First-principles data

| crystal | case | method | result |
|---|---|---|---|
| aqueous [Cu(C4H5NO4)(H2O)]⁻ | T-shaped, singlet, ligand bound by 1 amine N and 1 carboxyl O; ligand, in any protonation state: L-aspartate | ωB97M-V/SMD//B3LYP-D4 with no outer waters | orbital energy of the HOMO -8.175 eV; E(LUMO) (may correspond to a diffuse state) 0.692 eV; continuum solvation energy -421.9 kJ mol⁻¹; dipole moment in the center-of-mass frame 21.30 D |
| solute CH4N2O in liquid H2O | singlet; ligand, in any protonation state: urea | ωB97M-V/SMD//B3LYP-D4 with no outer waters | orbital energy of the HOMO -10.119 eV; E(LUMO) (may correspond to a diffuse state) 1.067 eV; continuum solvation energy -63.9 kJ mol⁻¹; dipole moment 6.55 D |
| aqueous-phase [Cu(CH4N2O)(H2O)5]2+ | octahedral, doublet, ligand bound by 1 carbonyl O; ligand, in any protonation state: urea | ωB97M-V/SMD//B3LYP-D4 with no outer waters | orbital energy of the HOMO -10.456 eV; E(LUMO) (may correspond to a diffuse state) -0.981 eV; continuum solvation energy -841.8 kJ mol⁻¹; dipole moment in the center-of-mass frame 4.24 D |
| aqueous [Cu(CH2N5)(H2O)5]⁺ | octahedral, doublet, ligand bound by 1 ring N; ligand, in any protonation state: 5-aminotetrazolate | ωB97M-V/SMD//B3LYP-D4 with no outer waters | orbital energy of the HOMO -9.527 eV; E(LUMO) (may correspond to a diffuse state) -0.787 eV; continuum solvation energy -372.3 kJ mol⁻¹; dipole moment in the center-of-mass frame 15.27 D |
| neutral complex [Cu(C5HF6O2)(H2O)2] in water | distorted tetrahedral, singlet, ligand bound by 2 carbonyl O; ligand, in any protonation state: hexafluoroacetylacetonate | ωB97M-V/SMD//B3LYP-D4 with no outer waters | orbital energy of the HOMO -8.230 eV; E(LUMO) (may correspond to a diffuse state) -0.005 eV; continuum solvation energy -64.1 kJ mol⁻¹; dipole moment 7.78 D |
| aqueous-phase [Cd(C2H3O2)(H2O)6]+ | pentagonal bipyramidal, singlet, ligand bound by 1 carboxyl O; ligand, in any protonation state: acetate | ωB97M-V/SMD//B3LYP-D4 with no outer waters | orbital energy of the HOMO -10.295 eV; E(LUMO) (may correspond to a diffuse state) 0.337 eV; continuum solvation energy -374.0 kJ mol⁻¹; dipole moment in the center-of-mass frame 15.74 D |
| aqueous [Sn(C3H2O4)(OH)4]²⁻ | octahedral, singlet, ligand bound by 2 carboxyl O; ligand, in any protonation state: malonate | ωB97M-V/SMD//B3LYP-D4 with no outer waters | orbital energy of the HOMO -9.869 eV; E(LUMO) (may correspond to a diffuse state) 0.589 eV; continuum solvation energy -803.5 kJ mol⁻¹; dipole moment in the center-of-mass frame 8.55 D |
| aqueous [Ni(SO4)(OH)(H2O)4]⁻ | octahedral, triplet, ligand bound by 1 sulfuryl O; ligand, in any protonation state: sulfate | ωB97M-V/SMD//B3LYP-D4 with no outer waters | orbital energy of the HOMO -9.353 eV; E(LUMO) (may correspond to a diffuse state) 0.677 eV; continuum solvation energy -388.7 kJ mol⁻¹; dipole moment in the center-of-mass frame 13.50 D |
| C2H8NO⁺ dissolved in water | singlet, protonated at alcohol O and amine N; ligand, in any protonation state: ethanolamine | ωB97M-V/SMD//B3LYP-D4 with no outer waters | orbital energy of the HOMO -10.752 eV; E(LUMO) (may correspond to a diffuse state) 1.036 eV; continuum solvation energy -308.7 kJ mol⁻¹; dipole moment in the center-of-mass frame 6.17 D |
| neutral complex [WF5(H2O)] in water | octahedral structure, 2S + 1 = 2 | ωB97M-V/SMD//B3LYP-D4 with no outer waters | orbital energy of the HOMO -9.066 eV; E(LUMO) (may correspond to a diffuse state) -1.091 eV; continuum solvation energy -96.3 kJ mol⁻¹; dipole moment 9.78 D |
| aqueous-phase [Zn(NH3)6]2+ | singlet octahedral complex | ωB97M-V/SMD//B3LYP-D4 with no outer waters | orbital energy of the HOMO -9.992 eV; E(LUMO) (may correspond to a diffuse state) 0.691 eV; continuum solvation energy -770.7 kJ mol⁻¹; dipole moment in the center-of-mass frame 0.03 D |
| aqueous-phase [Cu(C2H3N3)(H2O)5]2+ | octahedral, doublet, ligand bound by 1 ring N, protonated at ring N; ligand, in any protonation state: 1,2,3-triazole | ωB97M-V/SMD//B3LYP-D4 with no outer waters | orbital energy of the HOMO -10.513 eV; E(LUMO) (may correspond to a diffuse state) -1.016 eV; continuum solvation energy -812.7 kJ mol⁻¹; dipole moment in the center-of-mass frame 2.03 D |
| aqueous-phase [Fe(NH3)(OH)(H2O)3]+ | trigonal bipyramidal, quintet | ωB97M-V/SMD//B3LYP-D4 with no outer waters | orbital energy of the HOMO -8.474 eV; E(LUMO) (may correspond to a diffuse state) 0.494 eV; continuum solvation energy -362.9 kJ mol⁻¹; dipole moment in the center-of-mass frame 8.77 D |
| aqueous [InCl6]³⁻ ion | singlet octahedral complex | ωB97M-V/SMD//B3LYP-D4 with no outer waters | orbital energy of the HOMO -9.025 eV; E(LUMO) (may correspond to a diffuse state) 0.366 eV; continuum solvation energy -1455.9 kJ mol⁻¹; dipole moment in the center-of-mass frame 0.01 D |
| [Co(C3H2O4)2(H2O)2]²⁻ anion in water | octahedral, quartet, ligand bound by 4 carboxyl O; ligand, in any protonation state: malonate | ωB97M-V/SMD//B3LYP-D4 with no outer waters | orbital energy of the HOMO -9.074 eV; E(LUMO) (may correspond to a diffuse state) 0.759 eV; continuum solvation energy -844.6 kJ mol⁻¹; dipole moment in the center-of-mass frame 14.96 D |
| aqueous-phase [Cu(C2H3N3)(H2O)2]+ | distorted T-shaped, singlet, ligand bound by 1 ring N, protonated at ring N; ligand, in any protonation state: 1,2,4-triazole | ωB97M-V/SMD//B3LYP-D4 with no outer waters | orbital energy of the HOMO -8.934 eV; E(LUMO) (may correspond to a diffuse state) 0.540 eV; continuum solvation energy -284.6 kJ mol⁻¹; dipole moment in the center-of-mass frame 7.06 D |
| aqueous-phase [Au(CH3N5)(OH)(H2O)2]2+ | square planar, singlet, ligand bound by 1 ring N, protonated at ring N; ligand, in any protonation state: 5-aminotetrazolate | ωB97M-V/SMD//B3LYP-D4 with no outer waters | orbital energy of the HOMO -10.268 eV; E(LUMO) (may correspond to a diffuse state) -1.924 eV; continuum solvation energy -907.0 kJ mol⁻¹; dipole moment in the center-of-mass frame 4.70 D |
| neutral complex [Fe(C6H4O2)(OH)(H2O)3] in water | distorted octahedral, sextet, ligand bound by 2 phenolic O; ligand, in any protonation state: catecholate | ωB97M-V/SMD//B3LYP-D4 with no outer waters | orbital energy of the HOMO -7.459 eV; E(LUMO) (may correspond to a diffuse state) -0.627 eV; continuum solvation energy -202.2 kJ mol⁻¹; dipole moment 16.82 D |
| [Si(C4H4O6)(OH)3]⁻(aq) | trigonal bipyramidal, singlet, ligand bound by 1 alcohol O and 1 carboxyl O, protonated at alcohol O and carboxyl O; ligand, in any protonation state: L-tartrate | ωB97M-V/SMD//B3LYP-D4 with no outer waters | orbital energy of the HOMO -10.088 eV; E(LUMO) (may correspond to a diffuse state) 0.726 eV; continuum solvation energy -274.4 kJ mol⁻¹; dipole moment in the center-of-mass frame 5.18 D |
| [MoCl2(OH)4]²⁻ anion in water | octahedral coordination, spin triplet | ωB97M-V/SMD//B3LYP-D4 with no outer waters | orbital energy of the HOMO -8.099 eV; E(LUMO) (may correspond to a diffuse state) 0.529 eV; continuum solvation energy -828.1 kJ mol⁻¹; dipole moment in the center-of-mass frame 0.01 D |
| [WO(O2)3]²⁻ anion in water | roughly pentagonal bipyramidal, singlet, ligand bound by 6 O; ligand, in any protonation state: peroxide | ωB97M-V/SMD//B3LYP-D4 with no outer waters | orbital energy of the HOMO -8.941 eV; E(LUMO) (may correspond to a diffuse state) 1.039 eV; continuum solvation energy -863.5 kJ mol⁻¹; dipole moment in the center-of-mass frame 2.24 D |
| solute H2SO4 in liquid H2O | singlet, protonated at sulfuryl O ×2; ligand, in any protonation state: sulfate | ωB97M-V/SMD//B3LYP-D4 with no outer waters | orbital energy of the HOMO -12.115 eV; E(LUMO) (may correspond to a diffuse state) 0.702 eV; continuum solvation energy -69.1 kJ mol⁻¹; dipole moment 6.37 D |
| neutral complex [Ga(C6H4O2)(OH)(H2O)3] in water | octahedral, singlet, ligand bound by 2 phenolic O; ligand, in any protonation state: catecholate | ωB97M-V/SMD//B3LYP-D4 with no outer waters | orbital energy of the HOMO -7.480 eV; E(LUMO) (may correspond to a diffuse state) 0.470 eV; continuum solvation energy -208.5 kJ mol⁻¹; dipole moment 15.82 D |
| aqueous-phase [Co(CH5N)(H2O)5]2+ | octahedral, quartet, ligand bound by 1 amine N; ligand, in any protonation state: methylamine | ωB97M-V/SMD//B3LYP-D4 with no outer waters | orbital energy of the HOMO -9.990 eV; E(LUMO) (may correspond to a diffuse state) 0.421 eV; continuum solvation energy -868.7 kJ mol⁻¹; dipole moment in the center-of-mass frame 1.77 D |